PET-OMat-S (machine-learned potential) run on Ni2CaO5 [Pmmn] finished: G_VRH = 30.93 GPa, Young's modulus (Voigt–Reuss–Hill average) = 80.61 GPa, ν_H = 0.303, v_L (polycrystal) = 5.494 km/s, transverse acoustic velocity v_T in polycrystalline form = 2.919 km/s, θ_D from the mean sound velocity = 407.0 K
SevenNet-l3i5 (machine-learned potential) run on Zn2Zr3Sc2 [R3m] finished: G_VRH = 16.00 GPa, Young's modulus (Voigt–Reuss–Hill average) = 44.41 GPa, c11 = 84.60 GPa, c12 = 47.57 GPa, c13 = 50.24 GPa, c33 = 148.8 GPa
GGA-PBEsol run on AlMg2NaSe3S [Cm] finished: G_VRH = 11.86 GPa, Young's modulus (Voigt–Reuss–Hill average) = 32.36 GPa, highest phonon frequency at q = 0 for the cell used in the calculation = 419.5 cm^-1, NaMg2AlS4–NaMg2AlSe4 mixing energy (I-42m endmembers as reference) = 1.931 meV per atom, ν_H = 0.365, v_L (polycrystal) = 4.280 km/s
SevenNet-0 (machine-learned potential) run on TaCu2LiSe4 [P-42m] finished: G_VRH = 9.39 GPa, Young's modulus (Voigt–Reuss–Hill average) = 23.96 GPa, c11 = 49.05 GPa, c12 = 14.02 GPa, c13 = 4.94 GPa, c33 = 25.55 GPa
HSE run on BeMg3Po4 [P-43m] finished: G_VRH = 14.64 GPa, Young's modulus (Voigt–Reuss–Hill average) = 38.67 GPa, BePo–MgPo mixing energy (F-43m endmembers as reference) = 35.65 meV per atom, ν_H = 0.321, v_L (polycrystal) = 3.126 km/s, transverse acoustic velocity v_T in polycrystalline form = 1.605 km/s
PET-OMat-S (machine-learned potential) run on Sn2CdAg2Au4 [Cm] finished: G_VRH = 11.82 GPa, Young's modulus (Voigt–Reuss–Hill average) = 33.60 GPa, highest phonon frequency at q = 0 for the cell used in the calculation = 149.9 cm^-1, ν_H = 0.421, v_L (polycrystal) = 2.661 km/s, transverse acoustic velocity v_T in polycrystalline form = 0.985 km/s
MACE-MPA-0 (machine-learned potential) run on Ga3WHf2 [R-3m] finished: G_VRH = 76.34 GPa, Young's modulus (Voigt–Reuss–Hill average) = 201.3 GPa, c11 = 249.2 GPa, c12 = 136.1 GPa, c13 = 134.4 GPa, c33 = 383.9 GPa
rigid-ion Morse (force field) run on Mg2GeO4 [Fd-3m] finished: G_VRH = 85.22 GPa, Young's modulus (Voigt–Reuss–Hill average) = 219.1 GPa, c11 = 257.1 GPa, c12 = 127.0 GPa, c44 = 102.1 GPa, ν_H = 0.286; vs experiment: shear modulus 110 GPa (spinel, single crystal, 298 K), C11 300 GPa (spinel, single crystal, 298 K), C12 118 GPa (spinel, single crystal, 298 K), C44 126 GPa (spinel, single crystal, 298 K)
PET-OMAD-S (machine-learned potential) run on GaB4P4Sb [I-4] finished: G_VRH = 95.55 GPa, Young's modulus (Voigt–Reuss–Hill average) = 230.5 GPa, c11 = 243.3 GPa, c12 = 64.11 GPa, c13 = 83.31 GPa, c33 = 228.3 GPa
PET-OMat-S (machine-learned potential) run on Sr2Ni5PdSn [Cm] finished: G_VRH = 25.76 GPa, Young's modulus (Voigt–Reuss–Hill average) = 69.88 GPa, highest phonon frequency at q = 0 for the cell used in the calculation = 247.3 cm^-1, Sr2Pd6Sn–Sr2Ni6Sn mixing energy (C2/m endmembers as reference) = 4.870 meV per atom, ν_H = 0.356, v_L (polycrystal) = 4.009 km/s
MACE-MPA-0 (machine-learned potential) run on Co4Pt3Pd [P4/mmm] finished: G_VRH = 105.2 GPa, Young's modulus (Voigt–Reuss–Hill average) = 272.0 GPa, c11 = 403.1 GPa, c12 = 98.16 GPa, c13 = 171.6 GPa, c33 = 287.7 GPa
AM05 run on 3R-InCuO2 finished: G_VRH = 31.76 GPa, Young's modulus (Voigt–Reuss–Hill average) = 87.91 GPa, ν_H = 0.384, v_L (polycrystal) = 5.186 km/s, transverse acoustic velocity v_T in polycrystalline form = 2.250 km/s, θ_D from the mean sound velocity = 314.5 K